According to r2SCAN, KTi4O8 in I4/m (remark: the magnetic order is undecided) has a site magnetic moment (max.) of 0.18 μ_B, a volume magnetization μ0M of 0.08 T, an absolute DOS spin polarization at EF of 100 % and an energy of the lowest non-ferromagnetic order relative to the ferromagnetic state of 3 meV per magnetic atom.

According to r2SCAN, Co12Mn5Y2 in #166 has a site magnetic moment (max.) of 3.53 μ_B, a volume magnetization μ0M of 1.64 T, an absolute DOS spin polarization at EF of 30 % and an energy of the lowest non-ferromagnetic order relative to the ferromagnetic state of 33 meV per magnetic atom.

At the r2SCAN level, Ho6SbO12 in #148 (remark: 4f moments left out) shows a site magnetic moment (max.) of 0.16 μ_B, a volume magnetization μ0M of 0.05 T, an absolute DOS spin polarization at EF of 100 % and an energy of the lowest non-ferromagnetic order relative to the ferromagnetic state of 14 meV per magnetic atom.

At the r2SCAN level, Ba3Ir2O9 in R-3c shows a site magnetic moment (max.) of 0.95 μ_B, a volume magnetization μ0M of 0.00 T and an energy of the lowest non-ferromagnetic order relative to the ferromagnetic state of -80 meV per magnetic atom.

At the r2SCAN+U level, NiCu2SiO5 in #12 shows a site magnetic moment (max.) of 1.71 μ_B, a volume magnetization μ0M of 0.00 T and an energy of the lowest non-ferromagnetic order relative to the ferromagnetic state of -6 meV per magnetic atom.

According to r2SCAN, Rh5Fe3 in #65 (remark: the magnetic order is undecided) has a site magnetic moment (max.) of 3.41 μ_B, a volume magnetization μ0M of 1.43 T, an absolute DOS spin polarization at EF of 21 % and an energy of the lowest non-ferromagnetic order relative to the ferromagnetic state of 2 meV per magnetic atom.

According to HSE06, Zn3Mo3N in #227 has a site magnetic moment (max.) of 0.07 μ_B and a volume magnetization μ0M of 0.04 T.

At the r2SCAN level, Co20V3B6 in #225 shows a site magnetic moment (max.) of 1.48 μ_B, a volume magnetization μ0M of 0.90 T and an absolute DOS spin polarization at EF of 50 %.

According to r2SCAN, FeGaGe in Fddd has a site magnetic moment (max.) of 2.09 μ_B, a volume magnetization μ0M of 0.52 T, an absolute DOS spin polarization at EF of 18 % and an energy of the lowest non-ferromagnetic order relative to the ferromagnetic state of 8 meV per magnetic atom.

According to r2SCAN, TiScO in #129 has a site magnetic moment (max.) of 0.60 μ_B, a volume magnetization μ0M of 0.00 T, an absolute DOS spin polarization at EF of 0.00 % and an energy of the lowest non-ferromagnetic order relative to the ferromagnetic state of -32 meV per magnetic atom.

According to r2SCAN, CrAgRb2Cl6 in #225 has a site magnetic moment (max.) of 2.75 μ_B, a volume magnetization μ0M of 0.00 T and an energy of the lowest non-ferromagnetic order relative to the ferromagnetic state of -4 meV per magnetic atom.

At the r2SCAN level, Sr4NaGe3 in #140 (remark: the magnetic order is undecided) shows a site magnetic moment (max.) of 0.04 μ_B, a volume magnetization μ0M of 0.02 T and an absolute DOS spin polarization at EF of 54 %.

At the r2SCAN+U+rVV10 level, W4Gd2O15 in #2 (remark: the magnetic order is undecided) shows a site magnetic moment (max.) of 6.85 μ_B, a volume magnetization μ0M of 0.54 T and an energy of the lowest non-ferromagnetic order relative to the ferromagnetic state of 0.0 meV per magnetic atom.

According to r2SCAN, Pt3Co7 in #12 has a site magnetic moment (max.) of 2.15 μ_B, a volume magnetization μ0M of 1.41 T, an absolute DOS spin polarization at EF of 65 % and an energy of the lowest non-ferromagnetic order relative to the ferromagnetic state of 75 meV per magnetic atom.

At the r2SCAN level, VHfSi in #139 (remark: the magnetic order is undecided) shows a site magnetic moment (max.) of 0.64 μ_B, a volume magnetization μ0M of 0.00 T, an absolute DOS spin polarization at EF of 0.00 % and an energy of the lowest non-ferromagnetic order relative to the ferromagnetic state of -3 meV per magnetic atom.

At the r2SCAN+U level, MnCdBi2O6 in #15 (remark: the magnetic order is undecided) shows a site magnetic moment (max.) of 2.66 μ_B, a volume magnetization μ0M of 0.27 T and an energy of the lowest non-ferromagnetic order relative to the ferromagnetic state of 0.0 meV per magnetic atom.